Simulation summary

AgLaP₂Se₆ monolayer, CuInP₂S₆ structure type, uniform switching path, fixed lattice constants by DFT (PBEsol) (remark: not checked against measurements) → switching barrier 217.22 meV per 10-atom cell